At the DFT-HSE06 level, the (100) surface of Hg2ZnO3 [Cmc21] (10.5 Å film) shows a computed electronic band gap of 1.45 eV. According to DFT-r2SCAN, the (100) surface plane of SrAg3Ga [I4mm, No. 107] (9.4 Å thick) has a mean NN distance of 2.701 Å, a vertical distance between the film's topmost and bottommost nuclei of 8.000 Å and a closest atom–atom distance of 2.542 Å. At the DFT-PBEsol level, Sc8AlInSe2S4 [C2/m] shows a shear sound speed (polycrystalline) of 3.240 km/s and an elastic Debye temperature θ_D of 403.1 K. According to PET-OMat-S (machine-learned potential), MnRh6Cd3In2 [Cmmm] has an isotropic shear modulus μ (Hill approximation) of 54.82 GPa, a Young's modulus (Voigt–Reuss–Hill average) of 145.2 GPa, a highest Γ-point phonon frequency of the simulation cell of 210.7 1/cm, an enthalpy of mixing ΔH_mix from the Cmmm end members MnRh6In5 and MnRh6Cd5 of -5.551 meV/atom, a ν_VRH of 0.324 and an aggregate compressional wave velocity V_P of 4.490 km/s. At the DFT-HSE06 level, the (100) surface plane of MgSnFeF6 [C2, No. 5] (5.3 Å thick) shows a conduction band minimum below the vacuum level of 2.00 eV. According to DFT-r2SCAN, a (110) film of MgZrZn2 (about 12 Å thick, with Ag for the outermost Mg) has a computed electronic band gap of 0.00 eV. At the DFT-PBEsol level, the (11-20) surface plane of ordered ZnS0.75Te0.25 [R3m, No. 160] (9.8 Å thick) shows a conduction band minimum below the vacuum level of 3.67 eV. At the r²SCAN+D3(BJ) level, the (100) surface of CaRhAsF [P4/nmm] (10.0 Å film) shows a surface energy γ of 1.14 J/m^2. At the rMS-RPBEl level, the (110) surface plane of ordered InP0.5Sb0.5 [I-42d, No. 122] (6.6 Å thick) shows a valence band maximum below the vacuum level of 4.78 eV. According to DFT-PBEsol, the (100) surface plane of IrRhCo2 [I-4m2, No. 119] (3.6 Å thick) has a magnetic moment of 1.12 μ_B/atom. According to MACE-MPA-0 (machine-learned potential), a neutral As interstitial in Al5As3Se3 [Pm] (33-atom cell, from the pure elements) has a defect formation energy of 1.73 eV. At the DFT-r2SCAN level, the (100) surface plane of Rb5H3Cl2 [C2/m, No. 12] (6.2 Å thick) shows a valence band maximum below the vacuum level of 3.61 eV. According to r²SCAN+SOC, Ge substituting for W in WP2 [Cmc21] (1 in 12) (remark: doubtful: it includes the strain energy of another functional's geometry) has a substitution energy E_sub of 3.76 eV. At the optB88-vdW level, a neutral P_{i} center in In2AlPAs2 [P-3m1, No. 164] (24-atom supercell) shows an electronic density of states near the Fermi level (within about 0.4 eV) of 0.284 states/eV per atom. According to DFT-PBEsol, a Cd_{In} center (next to 6 Pd) in Y2PtPd3In2 [P3m1, No. 156] (1-in-8 replacement) has an electronic density of states near the Fermi level (within about 0.4 eV) of 0.528 states/eV per atom. At the DFT-r2SCAN level, SrO3 [Aea2] shows a computed electronic band gap of 2.88 eV.